Computed values

Within r2SCAN+U, Ba2Ti2O5 (space group Imma) is found to have an electric field gradient Vzz at Ba of 5.26 ×10²¹ V/m², a η of the EFG at Ba of 0.14, a Ba quadrupolar coupling constant CQ (absolute value) of 30.0 MHz and a Ba NQR frequency ν_NQR (highest line) of 15.1 MHz.
Within r²SCAN, Ca2CuIn3 (space group Cm) is found to have a second-order elastic constant C44 of 33.6 GPa, a second-order elastic constant C55 of 28.9 GPa, a second-order elastic constant C66 of 31.5 GPa, a second-order elastic constant C15 of 4.1 GPa, a second-order elastic constant C25 of 9.1 GPa and a second-order elastic constant C35 of 0.5 GPa.